Computed values

GeV<sub>4</sub>S<sub>8</sub> (space group I-4m2)
functional: r2SCAN meta-GGA
electron density of states mass: 0.84 m_e
effective density of conduction states at 300 K: 1.9e+19 per cm³
distance to the next conduction band of its spin: 0.52 eV
hole mass: 4.1 m_e
hole density of states mass: 6.2 m_e
effective density of valence states at 300 K: 3.9e+20 per cm³

BaHfSe2S (space group P4/mmm)
functional: r²SCAN+rVV10
electron density of states mass: 0.44 m_e
effective density of conduction states at 300 K: 7.3e+18 per cm³
distance to the next conduction band: 0.02 eV
hole mass: 0.83 m_e
hole density of states mass: 2.0 m_e
effective density of valence states at 300 K: 6.9e+19 per cm³

CsTlRuO4 (space group I-4)
functional: r²SCAN+rVV10
electron density of states mass: 12 m_e
effective density of conduction states at 300 K: 9.8e+20 per cm³
distance to the next conduction band of its spin: 0.02 eV
hole mass: 12 m_e
hole density of states mass: 12 m_e
effective density of valence states at 300 K: 1e+21 per cm³

CsSrGaSe<sub>3</sub> (space group Cmcm)
functional: r²SCAN+rVV10
electron density of states mass: 0.39 m_e
effective density of conduction states at 300 K: 6.2e+18 per cm³
distance to the next conduction band: 0.48 eV
hole mass: 1.1 m_e
hole density of states mass: 2.9 m_e
effective density of valence states at 300 K: 1.2e+20 per cm³

K<sub>3</sub>SmAc<sub>2</sub>Te<sub>6</sub> (space group C2/m)
functional: r²SCAN+rVV10
electron density of states mass: 1.1 m_e
effective density of conduction states at 300 K: 3e+19 per cm³
distance to the next conduction band: 0.24 eV
hole mass: 0.80 m_e
hole density of states mass: 1.2 m_e
effective density of valence states at 300 K: 3.1e+19 per cm³

InAl<sub>2</sub>F<sub>9</sub> (space group P321)
functional: r2SCAN meta-GGA
electron density of states mass: 0.73 m_e
effective density of conduction states at 300 K: 1.6e+19 per cm³
distance to the next conduction band: 4.26 eV
hole mass: 6.2 m_e
hole density of states mass: 9.3 m_e
effective density of valence states at 300 K: 7.1e+20 per cm³

CsInIBr (space group Pm)
functional: r²SCAN+rVV10
electron density of states mass: 1.0 m_e
effective density of conduction states at 300 K: 2.6e+19 per cm³
distance to the next conduction band: 1.45 eV
hole mass: 0.57 m_e
hole density of states mass: 0.63 m_e
effective density of valence states at 300 K: 1.2e+19 per cm³

RaLa<sub>2</sub>F<sub>8</sub> (space group C2/m)
functional: r2SCAN meta-GGA
electron density of states mass: 44 m_e
effective density of conduction states at 300 K: 7.3e+21 per cm³
distance to the next conduction band: 0.00 eV
hole mass: 2.6 m_e
hole density of states mass: 6.6 m_e
effective density of valence states at 300 K: 4.3e+20 per cm³